Formula  Space group  experiment  Theory  Result
cubic Ca2Si  No. 225  Ca2Si (Pnma): band gap = 0.9 eV (298 K, from conductivity slope or optical absorption edge, not stated which)  LAK  calculated band gap 1.1 eV
NiGaS2  P-3m1  -  rev-vdW-DF2  volume 18 Å³/atom